When a C atom (bonded to O and Co) of intact adsorbed CoCp(CO)2 on bare monoclinic HfO2(-111) (coverage 0.76 per nm²) is calculated with r2SCAN ΔSCF on r2SCAN+rVV10 geometries (remark: not checked against measurements), the initial-state part of the C 1s shift (relative to C bonded to O and Co in gaseous CoCp(CO)2) is 0.43 eV. We ran ωB97X-D3(BJ) on the gas-phase reaction of Rh(C2H4)2(acac) with CH3CH2I to give Rh(C2H4)2(C2H5)(acac)I (acac: acetylacetonate) and found that its entropy of activation at 298 K and 1 bar (singlet pathway, from separated reactants) is -177.6 J/(mol K) and its ΔE_ZPE (singlet TS minus separated reactants) is 0.9 kJ/mol. We ran r²SCAN on a silver dopant on a bismuth site in ferroelectric strontium bismuth tantalum oxide and found that its nearest-neighbour distance dNN of Ag (neighbour: O), charge +3 is 1.99 angstrom, its off-center distance of the Ag dopant, charge state +3 is 0.77 angstrom, its nearest-neighbour distance dNN of Ag (neighbour: O), charge +2 is 2.00 angstrom, its off-center distance of the Ag dopant, charge state +2 is 0.68 angstrom, its nearest-neighbour distance dNN of Ag (neighbour: O), charge 0 is 1.99 angstrom and its off-center distance of the Ag dopant, charge state 0 is 1.03 angstrom. When TaF5(ads) → TaF4(ads) + F(ads) on Al-terminated Al3Ta(110), CH3-precovered at 7.2 nm⁻² (1.4 nm² cell) is calculated with RPBE//rev-vdW-DF2 (remark: an adsorbed state may be short-lived; the layer has a lower arrangement that the search missed; the saddle has no imaginary mode on a rigid slab; the layer rearranges into a lower form than its reference; the reactant is unbound in this method, so this means little), the ETS − EIS, with the adsorbed reactant as initial state is 0.28 eV. We ran HSE06 on the carbon-boron pair (C_Si–B_Si) in beta-carborundum (3C polytype, charge 0, spin 1/2, about Cs symmetry, nucleus: C with 1 B at 1.64 Å and 3 Si at 1.90 to 1.91 Å, 3.18 Å from the atom with the most spin, mean of 2 alike) and found that its smallest-magnitude principal component of the carbon-13 HFC tensor is 5.80 MHz, its ¹³C hyperfine principal value A2 (intermediate in magnitude) is 6.01 MHz, its A(¹³C) principal value (largest in magnitude) is 14.7 MHz and its core-polarization contribution to the ¹³C isotropic hyperfine coupling constant is -2.75 MHz. When a free-standing Hf0.5Zr0.5O2 slab (parent phase: tetragonal P42/nmc, orientation: (101), cation layers: 2) (indexed on a 3.6 × 3.6 × 5.2 Å cell, Hf and Zr in alternate planes, with 4 × (O replaced by 2 F) on each face per 45 Å² cell) is calculated with r2SCAN+rVV10 (remark: not checked against measurements; the film left that phase as it relaxed, and what it became depends on the search; the k-mesh can miss a band edge), the ionisation energy I measured to the upper of the slab's two vacuum levels is 9.79 eV, the lower of the two faces' vacuum levels minus the valence band edge energy is 9.74 eV, the higher-vacuum-level-side electron affinity is 4.50 eV and the electron affinity relative to the lower of the film's two vacuum levels is 4.46 eV. We ran RPBE on rescaled r2SCAN geometries on a free-standing [110] NW (diameter 1.28 nm) of HfAl3 (I4/mmm) (D022 structure, 42 atoms per repeat, as Al31Hf11) (remark: this method missed its lab check on elements' work functions) and found that its workfunction ϕ is 3.85 eV. When a lithium dopant on a molybdenum site in rhombohedral molybdenum(IV) sulfide is calculated with DD-RSH-CAM (remark: a charge may not be stable), the lower limit of the stable charge states is -3 e. We ran HSE06 on a ruthenium dopant on a titanium site in rutile (titanium(IV) oxide) (net spin 1 μB at charge +3 and 2 μB at charge +2) (remark: depends on the cell's size; the host also self-traps holes; such energies were too low in their lab check) and found that its vertical excitation energy from the VBM to the defect level, initial charge state +3 is 1.24 eV. We ran transition-state theory with Eckart tunneling on PW6B95-D3(BJ)//ωB97X-D3(BJ) on the gas-phase abstraction Ru(cymene)(tmm) + CH3 → Ru(cyclo[C(CH(CH2)(CH3))CHCHC(CH3)CHCH])(tmm) + CH4 (cymene: p-cymene, tmm: trimethylenemethane) (remark: not checked against measurements) and found that its log₁₀[k∞(100 °C)/(cm³ molec⁻¹ s⁻¹)] is -18.7, its log₁₀[k∞(200 °C)/(cm³ molec⁻¹ s⁻¹)] is -17.7, its log₁₀[k∞(300 °C)/(cm³ molec⁻¹ s⁻¹)] is -17.0 and its log₁₀[k∞(400 °C)/(cm³ molec⁻¹ s⁻¹)] is -16.5. When the reaction RhCp(CO)2* + O* → RhCp(CO)* + CO2* on Rh(100) is calculated with harmonic transition-state theory on optB88-vdW//rev-vdW-DF2 (remark: the same calculation in rev-vdW-DF2 missed its lab check on barriers; a ligand is bound by another atom than usual; an adsorbate's ring lies on the surface, and has nearly left its metal; only an estimate, as no saddle converged), the log10 of the reverse reaction rate per site in s⁻¹ at unit coverages and 300 °C is 5.9. When a ruthenium dopant on an aluminum site in α-aluminium oxide (charge +2, spin 3/2, about C3 symmetry, nucleus: Ru with 6 O at 1.89 to 1.96 Å, part of the defect and with the most spin) is calculated with PBEsol on HSE06 geometries, the Voronoi atomic spin population ρ is 1.855 electrons. We ran r²SCAN on Ar on an interstitial site at the Shockley partial with a 90° angle between Burgers vector and dislocation line in elemental silicon (Si) (Fd-3m) (Burgers vector 1/6⟨112⟩, line along ⟨110⟩, glide plane (111), core structure: glide set, with the double-period reconstruction, one defect per 15.4 Å of line) (remark: this method missed its lab check) and found that its binding energy to the dislocation (positive = attractive) at a Fermi level 0.07 eV above the VBM is 2.95 eV and its binding energy to the dislocation (positive = attractive) at a Fermi level 0.59 eV above the VBM is 3.09 eV. We ran r²SCAN on an O atom (bonded to 3 Ga; 2.49 Å from the defect) at interstitial H (charge -1; as a hydroxyl; nearest metals Ga at 2.5 Å, Ga at 2.5 Å, Ga at 2.7 Å, Ga at 2.9 Å and Ga at 3.1 Å) in amorphous Ga2O3 (remark: such values missed their lab check; a learned potential made the glass; metals trap two of the electrons) and found that its ¹⁷O quadrupole coupling C_Q (eQV_zz/h) is 5.70 MHz and its quadrupolar asymmetry parameter ηQ is 0.43. We ran r2SCAN on HSE06 geometries on Ca on Al's site next to O on N's site in wurtzite AlN (P63mc) (charge +1, spin 1/2, about C1 symmetry, nucleus: O with 3 Al at 1.87 to 1.89 Å and 1 Ca at 2.20 Å, part of the defect, 3.75 Å from the atom with the most spin) (remark: in a test radical the isotropic part was over 25% off the all-electron value) and found that its isotropic hyperfine parameter a for ¹⁷O is 0.26 MHz and its ¹⁷O anisotropic hfi parameter (A∥ − a)/2 is -0.14 MHz. We ran r2SCAN-D4/SMD//B3LYP-D4 on the aqueous oxidation of the Si-H bond of Si(SiH3)F2-H (a cluster model of silicon) by H2SO5 (3 further explicit waters, etchant at 1 mol/L, its parts already together, multistep oxidation) (remark: this method missed its lab check; the change with temperature is unreliable) and found that its log10 of the reaction rate per bond in 1/s from the Eyring equation at 80 °C with the preassociated etchant complex at 1 M is 3.3 and its log10 of the reaction rate per bond in 1/s from the Eyring equation at 130 °C with the preassociated etchant complex at 1 M is 3.3.